DFT results

r2SCAN run on Mg2HgTe3 [Cc], neutral Mg vacancy, Mg-rich finished: formation energy E_f = 3.67 eV